DFT results

| compound | symmetry | method | remark | result |
|---|---|---|---|---|
| Pb4CdSe2Te3 | R3m, No. 160 | DFT-HSE06 | - | calculated Eg 1.04 eV |
| SeO2 | Pmc21 | r²SCAN+D3(BJ) | doubtful | effective mass of electrons 0.98 m_0 |